DFT results

Calculations on a HfSSe monolayer (S-Hf-Se from the bottom) on ZrS2, the upper layer displaced by 5/12 of the long diagonal of the cell relative to AbC CbA stacking (AbC AcB at 1/3, sites lettered bottom first, anions capitalized, common strained lattice) with r2SCAN+rVV10 (remark: not checked against measurements) yield an energy relative to AbC AcB stacking of 7.02 meV per unit cell, an interlayer spacing between the facing atomic planes of 3.121 Å and an electrostatic potential step (vacuum above minus below) of -11.6 mV.

Calculations on a bilayer of HfSSe (Se-Hf-S from the bottom) on HfSSe (S-Hf-Se from the bottom) midway between AbC AcB and AbC BaC stacking (sites lettered from the bottom, anions in capitals) with LDA (remark: not checked against measurements) yield an energy relative to AbC AcB stacking of 13.54 meV per unit cell and an interlayer spacing between the facing atomic planes of 3.068 Å.

With optB86b-vdW, we obtain for a bilayer of HfSSe (S-Hf-Se from the bottom) on SnS2 in AbC CbA stacking (sites lettered from the bottom, anions in capitals, strained to a common lattice) (remark: not checked against measurements; sensitive to the choice of valence shells) an energy relative to AbC AcB stacking of 63.81 meV per unit cell and an interlayer spacing between the facing atomic planes of 3.571 Å.

Calculations on a bilayer of SnSSe (Se-Sn-S from the bottom) on SnSe2 in AbC CbA stacking (sites lettered from the bottom, anions in capitals, strained to a common lattice) with LDA (remark: not checked against measurements) yield an energy relative to AbC AcB stacking of 109.13 meV per unit cell, an interlayer spacing between the facing atomic planes of 3.743 Å and an electrostatic potential step (vacuum above minus below) of -280.9 mV.

With optB86b-vdW, we obtain for a vdW heterojunction of 1L CdCl2 on 1L ZrSe2 with antiparallel AbC-BaC stacking order (site letters run upward, cations lowercase and anions uppercase, layers constrained to equal in-plane lattice constants) (remark: not checked against measurements; sensitive to the choice of valence shells) an energy relative to AbC AcB stacking of 9.27 meV per unit cell and an interlayer spacing between the facing atomic planes of 3.096 Å.

Calculations on an anti-aligned CdCl2 bilayer with a lateral offset midway between those of AbC AcB and AbC BaC stacking (registry given bottom first, anions in caps) with rev-vdW-DF2 (remark: not checked against measurements) yield an energy relative to AbC AcB stacking of 13.04 meV per unit cell and an interlayer spacing between the facing atomic planes of 3.081 Å.

Calculations on an antiparallel bilayer of MgCl2 on HfS2 with its upper layer shifted 1/6 of the cell's long diagonal from AbC CbA stacking (AbC AcB at 1/3, sites lettered bottom first, anions capitalized, common strained lattice) with r2SCAN+rVV10 (remark: not checked against measurements) yield an energy relative to AbC AcB stacking of 35.23 meV per unit cell, an interlayer spacing between the facing atomic planes of 3.436 Å and an electrostatic potential step (vacuum above minus below) of 81.5 mV.

Calculations on an antiparallel bilayer of CdI2-type ZnBr2 on PtSe2 with its upper layer shifted 1/6 of the cell's long diagonal from AbC CbA stacking (AbC AcB at 1/3, sites lettered bottom first, anions capitalized, common strained lattice) with r2SCAN+rVV10 (remark: not checked against measurements) yield an energy relative to AbC AcB stacking of 36.88 meV per unit cell, an interlayer spacing between the facing atomic planes of 3.598 Å and an electrostatic potential step (vacuum above minus below) of 123.3 mV.